Calculated properties

We ran harmonic transition-state theory on optB88-vdW//rev-vdW-DF2 on the splitting of surface-bound SiH3N(C(CH3)(NCH3))(CH3) into surface-bound SiH2N(C(CH3)(NCH3))(CH3) and one hydrogen adatom on the (10-11) face of ruthenium (remark: the same calculation in rev-vdW-DF2 missed its lab check on barriers; it probably has a faster way to split; no saddle, as the path falls straight to the products; a reactant or product has no intact minimum) and found that its common logarithm of the rate constant of the back reaction in s⁻¹ per site, at 300 °C and unit coverages is 6.2. When the reaction MoF6* + B* → MoF5* + BF* on the Mo(110) surface is calculated with harmonic transition-state theory on r2SCAN+rVV10//rev-vdW-DF2 (remark: the same calculation in rev-vdW-DF2 missed its lab check on barriers; further bonds break past the saddle), the common logarithm of the rate constant of the back reaction in s⁻¹ per site, at 300 °C and unit coverages is -14.5.